Crystal	Symmetry	Functional	Atomic volume [A^3/atom]
trigonal Cd₅Cl₁₀S₄Zr₂	P3̄m1	HSE06+D3	23
orthorhombic cesium zirconium selenide Cs₂ZrSe₃	Cmcm	r2SCAN+rVV10	37